r2SCAN, of the electrons alone, at long wavelengths run on Ba6Sc2Ga4O15 [Cc] finished: double refraction = 0.013, optical refractive index = 1.978
r2SCAN, of the electrons alone, at long wavelengths run on Lu2Sn2O7 (lutetium stannate) [Fd-3m, #227] finished: double refraction = 0.000, optical refractive index = 2.015